First-principles data

## Zr8Mo4CN3 in P-3m1
PBEsol results
lowest optical phonon at the zone centre (negative if imaginary): -53.72 cm⁻¹

## ordered Hg₀.₅Zn₀.₅S in P6₃mc, +2.4% [112̄0] uniaxial strain, lateral dimensions fixed
PBEsol results
lowest optical phonon at the zone centre (negative if imaginary): 25.55 cm⁻¹

## CuAu-ordered GaAlN2 in P-4m2, -2% biaxial strain in the (001) plane
MACE-MPA-0+D3(BJ) (machine-learned potential) results
lowest optical phonon at the zone centre (negative if imaginary): 240.5 cm⁻¹

## Cd₂SiMoO₇ in Cm
MACE-MPA-0 (machine-learned potential) results
lowest optical phonon at the zone centre (negative if imaginary): 62.30 cm⁻¹